First-principles data

[LDA on r2SCAN+rVV10 geometries] Fe in place of Ti paired with a vacancy of O at the 180° domain wall on (100) in tetragonal BaTiO3, with a and b clamped to SrTiO3, charge +1, defect at (0.5, 0.5, 0.5) and (0, 0.5, 0.5) of the non-polar parent's cell, one defect per 65 Å² of wall, wall moving held flat (remark: not checked against measurements; uncorrected for its images' field, which can attract the wall; may not be converged with the cell's length): barrier for the wall to step through the defect (easier direction) = 0.242 eV, barrier for the wall to step through the defect (harder direction) = 0.275 eV, highest overall climb for the wall to pass the defect (easier direction) = 0.421 eV, highest overall climb for the wall to pass the defect (harder direction) = 0.428 eV
[LDA on r2SCAN+rVV10 geometries] Lu on the Al site at the 180° domain boundary on the (101̄0) plane in wurtzite AlN, zigzag inversion domain boundary (IDB*), charge state q = 0, one defect per 185 Å² of wall, planar wall motion (remark: not checked against measurements): barrier for the wall to step through the defect (easier direction) = 5.715 eV, barrier for the wall to step through the defect (harder direction) = 5.840 eV, highest overall climb for the wall to pass the defect (easier direction) = 5.850 eV, highest overall climb for the wall to pass the defect (harder direction) = 5.850 eV, barrier for the same area of wall without the defect = 5.791 eV